Calculated properties

S4Sc5Si [I4/m] by DFT-r2SCAN => permittivity at 633 nm (ε1) 4.3, permittivity at 633 nm (ε2) 5.7
AuInLa4 [P21/m] by DFT-r2SCAN => permittivity at 633 nm (ε1) -8.5, permittivity at 633 nm (ε2) 22
Hf2Pd2Ge [P4/mbm] by DFT-r2SCAN => permittivity at 633 nm (ε1) 3.1, permittivity at 633 nm (ε2) 24
B2Ir2La [Fddd] by DFT-r2SCAN => permittivity at 633 nm (ε1) 9.9, permittivity at 633 nm (ε2) 9.1
AgHf2Zn [P4mm] by DFT-r2SCAN => permittivity at 633 nm (ε1) 5.0, permittivity at 633 nm (ε2) 23
Sr2Cu2Au [C2/m] by DFT-r2SCAN => permittivity at 633 nm (ε1) -5.4, permittivity at 633 nm (ε2) 11
AlCa8Cu2 [C2/m] by DFT-r2SCAN => permittivity at 633 nm (ε1) -8.5, permittivity at 633 nm (ε2) 9.6
half-Heusler MgPdSb by DFT-r2SCAN => permittivity at 633 nm (ε1) -2.7, permittivity at 633 nm (ε2) 1.4
AgIn3PdPtY3 [P-6] by DFT-r2SCAN => permittivity at 633 nm (ε1) 0.00, permittivity at 633 nm (ε2) 21
Cr2GaO6 [P42/mnm] by r2SCAN+U => permittivity at 633 nm (ε1) 0.68, permittivity at 633 nm (ε2) 2.5
Cu3MgZn9 [C2/m] by DFT-r2SCAN => permittivity at 633 nm (ε1) -27, permittivity at 633 nm (ε2) 25
C4SiV16 [C2/m] by DFT-r2SCAN => permittivity at 633 nm (ε1) 1.9, permittivity at 633 nm (ε2) 28
As4Ba2MgPd3 [P-4m2] by DFT-r2SCAN => permittivity at 633 nm (ε1) -1.6, permittivity at 633 nm (ε2) 5.2
Ca4RhSn8 [Pmm2] by DFT-r2SCAN => permittivity at 633 nm (ε1) -13, permittivity at 633 nm (ε2) 14
B6Er2Re [Pbam] by DFT-r2SCAN => permittivity at 633 nm (ε1) 10, permittivity at 633 nm (ε2) 12
InSb2Zn2 [I4/mmm] by r2SCAN+rVV10 => permittivity at 633 nm (ε1) 6.7, permittivity at 633 nm (ε2) 20